First-principles data

Q: What does r2SCAN on HSE06 geometries give for the magnesium-fluorine pair ($\mathrm{Mg_{Si}}$–$\mathrm{F_{O}}$) in low quartz (silicon(IV) oxide) (charge 0, spin 1/2, about C1 symmetry, nucleus: O with 2 Si at 1.60 to 1.62 Å, 2.56 Å from the atom with the most spin) (remark: HSE06, which gave the structure, may spread the hole too far; in a test radical the isotropic part was over 25% off the all-electron value)?
A: The isotropic ¹⁷O hyperfine constant A$_{iso}$ is -8.16 MHz and the ¹⁷O anisotropic HFCC A$_{aniso}$ (A∥ = A$_{iso}$ + 2A_aniso) is -8.11 MHz.

Q: What does PBEsol on HSE06 geometries give for an aluminum dopant on a zirconium site in ordered Hf$_{0.5}$Zr$_{0.5}$O$_2$ (space group Pc) (polar orthorhombic phase, Hf and Zr in alternate (001) planes, charge +1, spin 1, about C1 symmetry, nucleus: O with 1 Al at 1.93 Å, 2 Hf at 2.13 to 2.42 Å and 1 Zr at 2.32 Å, 2.7 Å from the atom with the most spin) (remark: a lower, rearranged state exists)?
A: The isotropic ¹⁷O hyperfine constant A$_{iso}$ is -1.04 MHz, the ¹⁷O anisotropic HFCC A$_{aniso}$ (A∥ = A$_{iso}$ + 2A_aniso) is -4.45 MHz and the net spin within the atom's Voronoi cell is 0.057 electrons.